According to TASK on r²SCAN geometries, Zn2SnO4 (P4122) containing 7.7×10²⁰ cm⁻³ substitutional Ge on Zn sites (3.12% site fraction) (periodic array of neutral dopants, site beside 6 O, at the undoped r2SCAN lattice, site symmetry 2, no spin-orbit coupling) (remark: not checked against measurements; another form is close in energy, and other methods may prefer it) has a number of free electrons donated by each dopant atom of 2.

According to HSE06 on r²SCAN geometries, a Ga atom (neighbours O at 1.87, 1.87 and 1.95 Å; H at 1.56 Å; nearest metal Ga at 3.03 Å; 1.56 Å from the defect) at an O vacancy holding one H (charge +1; as H on metal; the missing O was bonded to 2 Ga and 1 Zn; nearest metals Ga at 1.8 Å, Ga at 2.2 Å, Zn at 2.4 Å, Ga at 2.9 Å and Ga at 3.1 Å) in amorphous oxide of Ga and Zn in the atomic ratio 5:1 (remark: such values missed their lab check; a learned potential made the glass) has a ⁷¹Ga C_Q of -23.3 MHz and an electric-field-gradient (EFG) asymmetry η of 0.63.

At the r²SCAN molecular dynamics level, the recoil ejection of Cl from the surface of initially bare cubic TaN(100), then modified (N replaced by 3 Cl: 5.2 per nm²) (kick along the outward normal to the Cl atom, which has 4 Cl-Ta bonds to the surface and is outermost, 0.77 nm² cell at 0 K) (remark: not checked against measurements; the fragment may still share charge with the slab where its flight was stopped; from the kinematics of one elastic head-on hit from behind, so not a sputtering threshold) shows a minimum incident He ion energy to reach the recoil threshold of 13.4 eV, a minimum incident Ne ion energy to reach the recoil threshold of 5.30 eV, a minimum incident Ar ion energy to reach the recoil threshold of 4.92 eV, a minimum incident Kr ion energy to reach the recoil threshold of 5.87 eV, a minimum incident Xe ion energy to reach the recoil threshold of 7.32 eV and a critical electron-beam energy for recoil ejection of 73.9 keV.

At the r²SCAN ΔSCF on r²SCAN+rVV10 geometries level, a surface Ti atom (bonded to 5 N, and to I of the adsorbate; 0.1 Å below the adsorbate-free surface's top heavy atom; one of 2 alike) beside the adsorbed product of the step SiH2I2 → SiH2I* + I* on bare TiN(100) surface (coverage 0.86 per nm²) (remark: its lab check passed, but had no case like this; the program warned about the relaxation's electronic state; its calibration, in a metal, may not carry over; the product may have lower forms) shows an EB(Ti 2p3/2) (EF = 0, calibrated to one experimental line) of 454.94 eV.

At the r²SCAN+rVV10 level, initially bare Si(111)-(2×2) adatom–rest-atom surface after adsorption of 7.8 HF per nm² (1.53 nm² cell) (remark: a rebuilt layer, which a real surface needn't reach; from a provisional projection) shows an ICOHP_avg before modification (unbroken backbonds to Si neighbors, lifted surface Si coordinated to 3 added F) of -5.29 eV and an avg. ICOHP, intact back bonds to Si (modified surface, lifted surface Si bonded to 3 added F) of -6.04 eV.

According to r²SCAN+rVV10 on rev-vdW-DF2 geometries, an ordered monolayer of the alcohol C4H10O (R-OH → RO* + ½ H2, R = butyl) on pristine Ni(111) (remark: not checked against measurements; a small difference, which magnifies errors) has a differential reaction energy per molecule from 3.85 to 4.81 molecules/nm² (negative = favorable) of -1.5 eV and a differential reaction energy per molecule from 4.81 to 5.50 molecules/nm² (negative = favorable) of 0.2 eV.

According to r²SCAN with HSE06 band edges, the Sn_S defect in cubic ordered ZnSe0.25S0.75 (No. 215) (an ordered alloy, in the growth that favours it most, with chemical potentials relative to the elements of 0 eV for Sn and -1.97 eV for S) (remark: an unsure finite-size correction; not checked against measurements) has an E_form at the VBM (q = +4) of -0.35 eV and an E_form at the VBM (q = +3) of 0.50 eV.

According to rev-vdW-DF2//r²SCAN+rVV10, the ligand transfer F* + ZrCl4 → Cl* + ZrFCl3, which hands Cl to a top Li atom (originally bonded to 5 F) on LiF surface with (100) orientation (1.18 nm² cell) (remark: not checked against measurements) has an energy of the deepest well located, relative to the separated reactants of -0.78 eV and an energy of the separated products relative to the most strongly bound state found of 0.94 eV.

According to HSE06, the Ti_i defect in LiNbO3-type lithium tantalate (remark: a lower state may be missing; the guest may have taken a host atom's site; less sure for a partly filled d or f shell; a charge may not be stable; the host's gap is unsure; this method missed its lab check) has a transition level ε(+2/+1) measured down from the CBM of 0.49 eV.

At the optB86b-vdW on r²SCAN geometries level, La diffusion via vacancies in cubic aluminum (Al) (No. 225) (on Al's site, paired with a vacancy of Al) (remark: the same calculation in r2SCAN missed its lab check on differences between solutes) shows a Q with thermal equilibrium vacancies of 0.50 eV and a diffusion activation energy at constant vacancy concentration of -0.02 eV.

At the HSE06 ΔSCF on r²SCAN+rVV10 geometries level, a surface Hf atom (bonded to 4 F and 4 O; 2.2 Å below the adsorbate-free surface's top heavy atom) beside intact adsorbed HNMe2 on fluorinated m-HfO2(-111) slab with 18.3 F atoms per nm² of surface (coverage 0.76 per nm²) (remark: its lab check passed, but had no case like this; the surface is metastable, as it has a lower form; its calibration, in a metal, may not carry over; a bond of the surface opens; less sure for a transition metal in a compound) shows a Hf 4f7/2 core ionization energy (relative to the vacuum level of the surface with no adsorbate, calibrated using one experimental peak) of 24.89 eV.

According to r²SCAN + one-dimensional multiphonon theory with HSE06 coupling, the F_O–C_Si pair in low quartz (silica) (net spin 1 μB at charge 0 and 0 μB at charge -1, in a metastable form at charge -1) (remark: it has rearranged away from the named sites; such values missed their lab check badly, and real capture can be far faster) has a σn (direct multiphonon, 300 K, q = 0) of 4.3e-15 cm².